Simulation summary

| compound | system | method | remark | result |
|---|---|---|---|---|
| amorphous SiO2 with 4.1 OH/nm² | reaction O-[C4H12NSi]* + WF6 → O-WF5* + [C4H12NSi]F at a full inhibitor layer of bis(dimethylamino)dimethylsilane (bound by SiMe2(NMe2)2 + H* → SiC4H12N* + C2H7N; 2.1 per nm²), less one molecule per cell,, 1.45 nm² supercell | r²SCAN+rVV10 | one patch of a glass that a learned potential made; the reference layer relaxed to a lower form; the slab has a lower form | reacting Si-F distance at the transition state 1.89 Å; reacting W-O distance at the transition state 2.12 Å; reacting Si-O distance at the transition state 2.11 Å; reacting W-F distance at the transition state 2.03 Å |
| amorphous Al2O3 with 7.2 OH/nm² | reaction O-[C3H9Si]* + MoF6 → O-MoF5* + [C3H9Si]F at a full inhibitor layer of (dimethylamino)trimethylsilane (bound by SiMe3(NMe2) + H* → SiC3H9* + C2H7N; 2.7 per nm²), 1.11 nm² supercell | r²SCAN+rVV10 | one patch of a glass that a learned potential made; the slab has a lower form | reacting Si-F distance at the transition state 2.03 Å; reacting Mo-O distance at the transition state 1.95 Å; reacting Si-O distance at the transition state 1.93 Å; reacting Mo-F distance at the transition state 2.04 Å |